Computed values

Task: estimate the DD-PBE0 on HSE06 geometries result for the (C$_{O}$–N$_{O}$) defect complex in monoclinic zirconia (P2$_1$/c, No. 14) (charge 0, spin 1/2, on the O site with 4 Zr at a mean 2.21 Å and the O site with 3 Zr at a mean 2.09 Å, about C1 symmetry, nucleus: Zr with 6 O at 2.07 to 2.31 Å and 1 C at 2.41 Å, 3.69 Å from the atom with the most spin) (remark: this charge is never the stable one; the isotropic part lacks core polarization).
Answer: ⁹¹Zr anisotropic hyperfine coupling constant b (A∥ = a + 2b) -6.01 MHz